When CdI2-type tin diselenide (-2.25% [0001] uniaxial strain, lateral dimensions fixed) is calculated with GW (G0W0 from PBE), the calculated Eg (direct) is 1.140 eV. As measured, unstrained SnSe2 (CdI2 type, P-3m1) has a smallest direct gap of 1.62 eV (single crystal, 300 K, forbidden direct transitions, optical absorption edge).
We ran PBE+D3(BJ) on InAl5N3As3 (P3m1) (at 2 GPa) and found that its mean atomic volume is 15.9 Å³ per atom.
When tetragonal Ag₂MnGeSe₄ (I4̄2m) (lattice parameters set to Ag₂MnGeTe₄ values) is calculated with DFT (PBEsol), the max. atomic spin moment ms is 4.220 μ_B.
We ran AM05 on TiTa (P4/mmm) and found that its density of states within about 0.2 eV of the Fermi energy is 1.554 states/eV per atom.
When tetragonal LuNbO₄ (lutetium niobate) (P4̄m2) (under 4 GPa) is calculated with HSE06@PBE, the calculated bandgap is 3.91 eV.
When hexagonal NiCu (P6̄m2) is calculated with DFT-LDA (remark: doubtful), the mean atomic volume is 10.4 Å³ per atom.
When rhombohedral Ga₅N₂P₂As (R3m) (-2% uniaxial deformation along [0001]) is calculated with DFT (PBE), the density of states within about 0.2 eV of the Fermi energy is 0.065 states/eV per atom, the ΔE vs. the undeformed cell is 4.016 meV/atom and the uniaxial normal stress (compression negative) is -3.569 GPa.
We ran DFT-LDA on tetragonal CuGaS₂ (copper gallium sulfide) (P4/mmm) (-2.4% uniaxial deformation along [001]) and found that its density of states within about 0.2 eV of the Fermi energy is 0.343 states/eV per atom, its average electron speed at the Fermi level is 7.340 10⁵ m/s, its ΔE vs. the undeformed cell is 6.067 meV/atom and its uniaxial normal stress (compression negative) is -5.621 GPa.
We ran DFT (PBE) on monoclinic In₃AlGaN₂As₃ (Cm) and found that its a-axis lattice constant is 20.29 Å, its lattice constant b is 3.878 Å, its unit-cell edge length c is 5.476 Å, its calculated density is 5.545 g cm⁻³, its mean NN distance is 2.213 Å and its lattice parameter β (conventional cell) is 105.3 degrees.
We ran DFT (PBEsol) on trigonal YSc₂N₃ (P3̄m1) (+2% biaxial strain parallel to (101̄0)) and found that its density of states within about 0.2 eV of the Fermi energy is 0.027 states/eV per atom, its ΔE vs. the undeformed cell is 12.56 meV/atom and its average in-plane stress (tensile positive) is 8.125 GPa.
When HfTiTaN3 (P-3m1) (-0.75% biaxial strain in the (0001) plane) is calculated with DFT-LDA, the calculated bandgap is 0.00 eV.
When orthorhombic InCuO (Cmme) (under 2.5 GPa) is calculated with DFT (PBEsol), the distance from oxygen to the furthest atom in its first coordination sphere is 1.827 Å and the ΔV/V0 is -8.170 %.
We ran DFT (PBE) on AuCrS2 (R-3m) and found that its effective mass of electrons is 0.55 m₀.
We ran r2SCAN meta-GGA on orthorhombic ordered Hf₀.₇₅Zr₀.₂₅O₂ (Amm2) (+1.6% biaxial strain parallel to (001)) and found that its calculated Eg (direct) is 4.730 eV.
When Sn3SiC4 (P-43m) is calculated with GW (G0W0 from PBE), the calculated Eg (direct) is 2.269 eV.
When germanium-III (-0.75% uniaxial deformation along [110]) is calculated with GFN1-xTB (tight binding), the calculated bandgap is 0.50 eV.
When tetragonal InAuO (P4/mmm) is calculated with RPBE, the mean atomic volume is 19.0 Å³ per atom.
When hexagonal AlBN₂ (P6̄m2) is calculated with r2SCAN0, the calculated bandgap is 4.67 eV.
When orthorhombic ordered Zn₀.₅Hg₀.₅S₀.₅Se₀.₅ (Pmm2) (+1.5% biaxial strain parallel to (001)) is calculated with r2SCAN meta-GGA, the a-axis lattice constant is 4.102 Å, the lattice constant b is 4.153 Å, the unit-cell edge length c is 5.750 Å, the calculated density is 6.392 g cm⁻³, the mean NN distance is 2.450 Å and the shortest Zn–neighbor distance in the first coordination shell is 2.380 Å.
We ran DFT (PBEsol) on a sheet of As2Te3 and found that its E_vac − E_CBM is 4.12 eV.
We ran revPBE on Co3NiSi8 (Cmmm) and found that its formation enthalpy is -0.39 eV/atom.
When monoclinic TaNb₂PO₁₀ (Pm) is calculated with r2SCAN meta-GGA, the mean atomic volume is 15.2 Å³ per atom.
When hexagonal LuInO₃ (P6₃/mmc) is calculated with HSE03, the calculated Eg (direct) is 3.394 eV.
We ran DFT (PBEsol) on trigonal CaCrMoO₆ (P312) and found that its formation enthalpy is -2.30 eV/atom.